Computed values

pristine Cu(111), reaction CCTBA → Co2(CO)5(C6H10)* + CO* (CCTBA = dicobalt hexacarbonyl tert-butylacetylene) at a full inhibitor layer of aniline (bound by aniline → C6H6N* + ½ H2; 5.4 per nm²), less one molecule per cell,, 1.48 nm² periodic slab model by r2SCAN+rVV10 (remark: a surface atom is drawn up, over an unknown barrier; an unconfirmed saddle) → length of the reacting Co–C bond in the transition-state structure 2.47 Å, length of the reacting C–Cu bond in the transition-state structure 1.82 Å